Computed values

Ca4BiSbS [I4mm] | r²SCAN+rVV10 | CBM effective mass: 0.37 m₀
CaLaAgSe3 [Cmcm] | r²SCAN+rVV10 | CBM effective mass: 1.00 m₀
CrW2O6 [P3] | r²SCAN+U | CBM effective mass: 4.00 m₀
Ce2GeAt2 [P-3m1] | r²SCAN+rVV10 | CBM effective mass: 0.48 m₀
ErFeO3 [Pnma] | r²SCAN+U | CBM effective mass: 3.80 m₀
Li2YPO [P4/mmm] | r2SCAN | CBM effective mass: 0.09 m₀
KVSbI6 [P312] | r²SCAN+U+rVV10 | CBM effective mass: 1.10 m₀
NbS2I2 [C2/m] | r²SCAN+rVV10 | CBM effective mass: 1.00 m₀
PdSnS [P213] | r2SCAN | CBM effective mass: 1.20 m₀
C16H16ClNO2S [P-1] | r²SCAN+rVV10 | CBM effective mass: 4.40 m₀
Li3PrP2 [P-3m1] | r2SCAN | CBM effective mass: 0.31 m₀
TlUO3Cl [P2_1/m] | r²SCAN+rVV10 | CBM effective mass: 24.00 m₀
K(HF)2(AsF6) [C2/m] | r2SCAN | CBM effective mass: 1.10 m₀
Rb3V2Br9 [P6_3/mmc] | r²SCAN+U+rVV10 | CBM effective mass: 1.70 m₀
Tl2MgNpSe4 [P2/m] | r²SCAN+rVV10 | CBM effective mass: 4.00 m₀
Ba2SrO3 [Fddd] | r2SCAN | CBM effective mass: 0.53 m₀
PrNd4N5 [I4] | r2SCAN | CBM effective mass: 0.12 m₀
K2UO2S2 [C2/m] | r2SCAN | CBM effective mass: 9.10 m₀
Cs2OSeCl4 [Cmcm] | r²SCAN+rVV10 | CBM effective mass: 1.60 m₀
stillwellite-type PrGeBO5 [P3_1] | r2SCAN | CBM effective mass: 0.54 m₀
C7H5N3OS [P2_1/c] | r²SCAN+rVV10 | CBM effective mass: 4.50 m₀
Li5VCl8 [Cmmm] | r²SCAN+U | CBM effective mass: 15.00 m₀
PbHClF2 [P2_1/m] | r2SCAN | CBM effective mass: 0.61 m₀
C6H8Cl2F3N3 [Cmcm] | r²SCAN+rVV10 | CBM effective mass: 8.00 m₀
C20H20MnN2O8 [P-1] | r²SCAN+rVV10 | CBM effective mass: 3.30 m₀
SrCdGeSe4 [Ama2] | r²SCAN+rVV10 | CBM effective mass: 0.47 m₀
CsSiF5 [Imm2] | r2SCAN | CBM effective mass: 0.61 m₀
LiIn2GaF6 [Fm-3m] | r2SCAN | CBM effective mass: 0.48 m₀
Cs2CeFe2O6 [R-3m] | r²SCAN+U | CBM effective mass: 26.00 m₀
C6H8N12Zn [P-1] | r²SCAN+rVV10 | CBM effective mass: 6.70 m₀
LaEuGe2O7 [C2] | r2SCAN | CBM effective mass: 15.00 m₀
NaSn2(PO4)3 [R-3c] | r2SCAN | CBM effective mass: 0.48 m₀